Calculated properties

cubic perovskite BaNbO3 (space group Pm-3m), reaction: release_O2 by the RPA on a reaction (on r2SCAN's orbitals) => energy to give off O2 by the RPA 9.58 eV per molecule